Computed values

Q: What does harmonic transition-state theory on RPBE//rev-vdW-DF2 give for the formation of Ni(TMEDA)Cl* and AlCl4* from Ni(TMEDA)Cl2* and AlCl3* over Al/Ni-terminated NiAl(110) (tmeda: tetramethylethylenediamine) (remark: the path may rise further; a lower minimum lies just before the saddle; only an estimate, as no saddle converged; further bonds break past the saddle)?
A: The log10 of the forward rate coefficient in s⁻¹ per surface site at 200 °C, for unit coverages of the reactants is 3.0, the log10 of the forward rate coefficient in s⁻¹ per surface site at 300 °C, for unit coverages of the reactants is 4.6 and the log10 of the forward rate coefficient in s⁻¹ per surface site at 400 °C, for unit coverages of the reactants is 5.7.

Task: estimate the harmonic transition-state theory on RPBE//rev-vdW-DF2 result for CH2C(O)CHC(CH2)O(a) → CH2C(O)CHC(CH)O(a) + H(a) on the Rh(111) surface with a preadsorbed iodine density of 3.0 atoms/nm² (1.01 nm² of surface per periodic cell).
Answer: log10 of the forward rate constant in s⁻¹ at 200 °C 5.7, log10 of the forward rate constant in s⁻¹ at 300 °C 7.2, log10 of the forward rate constant in s⁻¹ at 400 °C 8.2 and log10 of the backward rate constant in site⁻¹ s⁻¹ at 300 °C and unit coverages 6.7

Task: estimate the harmonic transition-state theory on RPBE//rev-vdW-DF2 result for CH3NH2* → CH3NH* + H* on Cu(111).
Answer: log10 of the forward rate constant in s⁻¹ at 200 °C -3.3, log10 of the forward rate constant in s⁻¹ at 300 °C -0.5, log10 of the forward rate constant in s⁻¹ at 400 °C 1.5, log10 of the backward rate constant in site⁻¹ s⁻¹ at 300 °C and unit coverages 5.7 and log10 of the reaction probability per gas-surface collision at 300 °C -15.6

Task: estimate the harmonic transition-state theory on rev-vdW-DF2 result for CCHC(CHC)CHC(a) → CCHCCHC(a) + CHC(a) on the nickel (111) surface (remark: this method missed its lab check on barriers).
Answer: log10 of the forward rate constant in s⁻¹ at 200 °C 0.8, log10 of the forward rate constant in s⁻¹ at 300 °C 3.0, log10 of the forward rate constant in s⁻¹ at 400 °C 4.6 and log10 of the backward rate constant in site⁻¹ s⁻¹ at 300 °C and unit coverages 4.1